Calculated properties

Ta4Cr3 [P6/mmm] by HSE06 -> heat of formation 0.4 eV per atom
HfScZn2 [Fm-3m] by PBEsol -> volume per atom 18 Å3/atom
MgV2Te4 [C2/m] by vdW-DF2 -> highest spin moment of any atom 2.018 μ_B
MgZnO2 [P4/mmm], under uniaxial strain of -1.5% in the [110] direction by LDA -> E_strain 1.491 meV per atom, σ (uniaxial, tension positive) -3.541 GPa